Within HSE, the (110) surface of anatase TiO2 in I41/amd (6.7 Å film) is found to have a calculated smallest direct gap of 3.674 eV. Experimentally, bulk TiO2 (anatase, I41/amd) has a smallest direct gap of 3.5 eV.
Within HSE06@PBE, the orthorhombic Cd5S4Se (100) surface in Imm2, no. 44 (4.2 Å thick layer) is found to have a calculated smallest direct gap of 2.925 eV.